According to DFT-HSE06, the (1 0 1) surface plane of PtCuGa4 (P4/mmm) (t_film = 10.1 Å) has a mean density of states in a window of roughly ±0.2 eV centred on EF of 0.310 states/eV per atom.